DFT results

compound & symmetry & method & computed energy gap [eV] & experiment \\
\hline
FeCoCs3O5 & Ama2, #40 & r²SCAN+U & 1.4 & - \\
elpasolite ScNaCs2Cl6 & - & DFT-HSE06 & 5.5 & - \\
Au3K3P2 & R-3m, #166 & DD-r²SCANH with spin-orbit coupling & 1.6 & - \\
AlCuPN3 & P21, #4 & r²SCANh & 3.1 & - \\
AlCd2PN4 & I-4, #82 & DD-RSH-CAM with spin-orbit coupling & 3.2 & - \\
RuNi3Li2O8 & Pm, #6 & r²SCAN+U & 0.0 & - \\
PdBa2O2F2 & I4/mmm, #139 & DFT-HSE06 & 0.4 & - \\
Ca2ScAl3 & P63/mmc & DFT-r2SCAN & 0.0 & - \\
Ag2TeBr4 & P-1, #2 & DFT-HSE06 & 1.5 & - \\
Ca2MnTeO6 & P21/c & DFT-HSE06 & 3.2 & - \\
Ga2TeS2 & I41md, #109 & DFT-HSE06 & 3.0 & - \\
HfOBr2 & P63/mmc, #194 & DFT-HSE06 & 3.5 & - \\
K2ZrB2O6 & R-3m, #166 & DFT-HSE06 & 5.3 & - \\
Ru2EuP2 & I4/mmm, #139 & DFT-r2SCAN & 0.0 & - \\
NbLi2Se2Br & P63/mmc, #194 & HSE06+D3 & 1.7 & - \\
AgSbS2 & Fdd2 & HSE06+D3 & 1.0 & AgSbS2 (phase not stated): band gap 1.72 eV \\
ScCs2SbTe4 & P2/m, #10 & DFT-HSE06 & 1.7 & - \\
skutterudite CoAs3 & Im-3 & DFT-HSE06 & 0.6 & band gap 0.25 eV (thermal gap, approximate) \\
V2KSiO6 & Cc, #9 & r²SCAN+U & 0.7 & - \\
FeGd3O6 & Cmc21, #36 & DFT-PBE & 1.6 & - \\
RbF3 & R-3m & DFT-HSE06 & 4.7 & - \\
V2O4B & Pnma, #62 & DFT-r2SCAN & 0.0 & - \\
VTeI & F-43m & DFT-HSE06 & 0.9 & - \\
CaB2F8 & P21, #4 & DFT-HSE06 & 10.8 & - \\